{"compound": "HgBeSe2", "space_group": "I-42d", "method": "a thermal average over PBEsol's bands (fitted to HSE06's)", "electron conductivity mass m*c from the HSE06 band structure [m0]": 0.167}